formula & space group & case & functional & remark & result \\
\hline
the gas-phase reaction MoCl2(OH)3 → MoCl(OH)3 + Cl & - & - & r2SCAN-D4//PBE0-D3(BJ) & - & enthalpy of bond dissociation at 298 K 290.2 kJ mol⁻¹ \\
SiO₂(101) (α-cristobalite, 4.9 single silanols/nm²) & - & band of the skeletal bend at Si bonded to C and three O (mixed with the skeletal bend at C bonded to two C and Si; skeletal bend at CH bonded to two C; one mode per cell) at the reacting site after the step O-H* + SiPh(OMe)3 → O-SiPh(OMe)2* + MeOH, cell area 1.6 nm² & r2SCAN+rVV10 & the product may have lower forms & participation of the named motion in the band 31 % \\
an extra Al atom in fluorosilicate glass (SiOF) with 7% F & - & mean over cells' lowest sites & HSE06 on r2SCAN geometries & not checked against measurements; the glass is a bond-switching model & charge-state transition level (3+/+) referenced to the VBM 2.59 eV; charge-state transition level (+/0) referenced to the VBM 4.99 eV \\
interstitial O in amorphous InGaZnO4 of low density (5.53 g/cm³) & - & at a site where it rests at charge 0 as a peroxide ion, with O bonded to Zn at 2.09 Å, In at 2.12 Å, and O bonded to Zn at 2.14 Å, In at 2.15 Å & HSE06 & a learned potential made the glass; not checked against measurements, and a related check on crystals missed; the RPA puts such levels lower in energy; one site in one model & charge-state transition level (0/2−) under the CBM 1.43 eV \\
gas-phase dissociation Zr(vinyl)(OMe)3⁺ → Zr(OMe)3 + C2H3⁺ & - & - & ωB97M-V//ωB97X-D3(BJ) & not checked against measurements & energy of dissociation at 0 K 3.88 eV \\
gallium–strontium neutral-atom pair in isolation & - & lowest state found, V(r)/(Z_1Z_2e²/4πε_0r) & scalar-relativistic r2SCAN & not checked against measurements & screening function at an interatomic distance of 0.6 Å 0.0374; screening function at an interatomic distance of 0.7 Å 0.0241; screening function at an interatomic distance of 0.8 Å 0.0161; screening function at an interatomic distance of 0.9 Å 0.0113; screening function at an interatomic distance of 1 Å 0.00815; screening function at an interatomic distance of 1.1 Å 0.00597 \\
CHCHCHCH_ads on molybdenum (110) & - & - & optB88-vdW//rev-vdW-DF2 & the same calculation in rev-vdW-DF2 missed its lab check & energy of formation from CH₄(g) and H₂(g) 2.37 eV \\
Si(100)-(2×1) slab fully F-capped at the dimers, one F per dimer atom & - & etch step (*Si)2(*SiF)GeF + HF(g) → (*Si)2GeF2 + *SiHF (HF breaking the Ge-Si dimer bond; Ge in place of the reacting Si atom), 1.18 nm² surface cell & HSE06-D3(BJ)//r2SCAN+rVV10 & r2SCAN+rVV10 missed its lab check on barriers & intrinsic activation energy (relative to the adsorbed reactant) 1.65 eV; transition-state energy vs. reactants at infinite separation 1.30 eV; reverse reaction barrier 1.84 eV \\
the reaction C2H2* → 2 CH* on Rh(111) precovered with 11.9 O per nm² & - & 1.01 nm² cell & rev-vdW-DF2 & this method missed its lab check on clean surfaces' barriers; the layer rearranges into a higher form than its reference, and a lower one may exist; the clean surface's value is doubtful & E_TS(covered) − E_TS(clean), both relative to the gas phase 2.06 eV \\
disordered RuO2 layer on Ru(0001), with 3.8 OH per nm² (a model of ruthenium's native oxide) & - & reaction MoCl5 → MoCl4* + Cl* at a full inhibitor layer of acetic acid (bound by AcOH + OH* → C2H3O2* + H2O; 3.8 per nm²), less one molecule per cell,, 1.57 nm² cell & r2SCAN+rVV10 & one patch of a glass that a learned potential made; the reference layer relaxed to a lower form & interatomic distance between the reacting molybdenum and chlorine atoms at the transition state 3.37 Å; interatomic distance between the reacting chlorine and ruthenium atoms at the transition state 2.29 Å \\
hexagonal lanthana & - & F_O-Si_La associate, ground-state configuration in each charge state & DD-r2SCAN & not checked against measurements & lowest eigenvalue of the elastic dipole tensor in charge state 0 (positive for lattice expansion) -1.1 eV; second-largest principal component of the elastic dipole tensor for charge state 0 (positive if the defect expands the lattice) 0.1 eV; largest principal value of the elastic dipole tensor in charge state 0 (positive for lattice expansion) 6.1 eV \\
the reaction Ti(CH3CH(CH2)CH3)I3* + H* → TiI3* + CH3CH(CH3)CH3* on Al-terminated Al3Ti(110) & - & - & RPBE//rev-vdW-DF2 & the path may rise further; only an estimate, as no saddle converged & reaction barrier referenced to the separately adsorbed reactants 0.51 eV \\
gaseous GaMe(SMe) & - & name: (methanethiolato)(methyl)gallium & ωB97X-D3(BJ) & - & Ga–C distance (center to ligand) 1.989 Å; r(Ga-S) 2.210 Å; θ(C–Ga–S) 116 degrees \\
non-crystalline In–Ga–Zn oxide with [In]:[Ga]:[Zn] = 1:3:6 & - & Ga atom (neighbours O at 1.85, 1.86, 1.87 and 1.91 Å; nearest metal Zn at 2.83 Å; 4.55 Å from the defect) at an O vacancy (charge +1; the missing O was bonded to 1 In, 1 Ga and 2 Zn; nearest metals Zn at 1.8 Å, Zn at 1.9 Å, Ga at 2.3 Å, In at 2.5 Å and Zn at 2.8 Å) & HSE06 on r2SCAN geometries & a learned potential made the glass; this form is never the stable one in HSE06 & N_s↑ − N_s↓ in the atom's PAW sphere 0.002 electrons; p-electron spin moment of the atom within its PAW sphere 0.002 electrons; local d spin magnetization in the PAW sphere 0.000 electrons \\
Pca2₁ ZrO₂ with 6.25% Sr on cation sites, compensated by vacancies on 3.12% of O sites & - & cell relaxed to zero stress, single Zr₃₀Sr₂O₆₂ SQS, lowest-energy polarization inversion path found with no imposed uniformity, 32 f.u. & PBEsol & not checked against measurements & activation barrier for ferroelectric switching 24.4 meV per formula unit \\
beta-silicon nitride & No. 176 & C_N-V_N associate, charge 0, Cs symmetry, local vibrational mode: the only one, mainly a stretch of Si-C & r2SCAN & - & harmonic isotopic shift Δν relative to ¹²C on ¹³C labeling of the defect's C atom -34.3 cm⁻¹; harmonic frequency shift on substituting ³⁰Si for ²⁸Si at a neighboring site 1.68 Å from the defect C atom -7.2 cm⁻¹ \\
AlH₂Br/γ-TiAl(110) (Al-terminated) & - & - & rev-vdW-DF2 & this method missed its lab check on binding energies; a bond is so stretched that an adsorbate may be little more than its pieces & harmonic Gibbs free energy of adsorption at 10 Pa and 200 °C -0.84 eV; harmonic Gibbs free energy of adsorption at 10 Pa and 300 °C -0.58 eV; harmonic Gibbs free energy of adsorption at 10 Pa and 400 °C -0.32 eV \\
4-atom tin nucleus on the clean GaN(101̄0) surface & - & most stable structure located, not reacted with the substrate & rev-vdW-DF2 & the same calculation in r2SCAN+rVV10 missed its lab check & energy per atom to break the cluster up completely into isolated adatoms on the surface 0.62 eV; binding energy of one atom to the rest of the adsorbed cluster, relative to an isolated adatom (positive if bound) 1.13 eV; reaction energy for dissociation into adsorbed fragments of 2 and 2 atoms 1.41 eV \\
clean Ru(0001) surface & - & reaction Si(nPr)Cl3 → SiC3H7Cl* + Cl* + Cl* (in which further bonds part too; Si(nPr)Cl3 = trichloro(propyl)silane), 1.01 nm² supercell & rev-vdW-DF2//r2SCAN+rVV10 & not checked against measurements; other bonds change too & annealed-surface reaction energy, separated reactants to adsorbed products -3.61 eV \\
Sn_Co substitution at the Σ11 (113)[11̄0] STGB in CaF2-type CoSi₂ & - & number of solute atoms per unit GB area = 1.07 nm⁻² & RPBE & not checked against measurements & segregation energy at the most favourable site relative to the corresponding bulk CoSi₂ site, negative if bound -0.95 eV \\
aqueous [InCl2(OH)(H2O)3] & - & octahedral, singlet & ωB97M-V/SMD//B3LYP-D4 with no outer waters & - & Wiberg bond index (WBI) between In and Cl 0.64; Wiberg bond order of the In–hydroxide bond 0.54; minimum indium–water Wiberg bond index 0.22; maximum In–OH₂ Wiberg bond index 0.24 \\
diamond (carbon) & - & Hf_C center, total magnetization (μB): 1 for q = +1, 0 for q = 0 & HISS & such values missed their lab check & energy released on relaxing charge state +1 from the equilibrium geometry of charge state 0 to its own 0.32 eV; Huang-Rhys parameter for charge state +1, from the relaxed geometry of charge state 0 8.3; effective phonon energy ħΩ in charge state +1, along the +1/0 configuration coordinate 39 meV; energy released on relaxing charge state 0 from the equilibrium geometry of charge state +1 to its own 0.33 eV; Huang-Rhys parameter for charge state 0, from the relaxed geometry of charge state +1 7.8; effective phonon energy ħΩ in charge state 0, along the +1/0 configuration coordinate 42 meV \\
monoclinic hafnia & No. 14 & migration of the K interstitial, path: the lowest for long-range travel along one line, charge +1 & r2SCAN & a rival form or path lies close; not checked against measurements & activation energy for migration under hydrostatic strain, volume change -1.5% 2.404 eV; activation energy for migration under hydrostatic strain, volume change +1.5% 2.091 eV; E_m at -2% biaxial (001) in-plane strain 2.468 eV; E_m at +2% biaxial (001) in-plane strain 2.000 eV; activation energy for migration with uniaxial stress along [100] giving -1% strain 2.336 eV; activation energy for migration with uniaxial stress along [100] giving +1% strain 2.164 eV \\
the gas-phase dissociative ionization e⁻ + Si(SiH3)F → SiF⁺ + SiH3 + 2 e⁻ & - & - & r2SCAN-D4//ωB97X-D3(BJ) & not checked against measurements & thermodynamic energy threshold E_thr at 0 K 9.80 eV \\